First-principles data

bare Mo(110), surface Mo atom (bonded to H and 10 Mo; 0.1 Å above the adsorbate-free surface's top heavy atom) beside intact adsorbed acetylacetone (enol), coverage 0.89 per nm²
functional: PBEsol ΔSCF on r2SCAN+rVV10 geometries
remark: its lab check passed, but had no case like this
Mo 3d5/2 core-level binding energy (CLBE, Fermi-level reference, aligned to one measured peak): 227.77 eV
Mo 3d5/2 binding energy shift relative to the substrate peak: -0.13 eV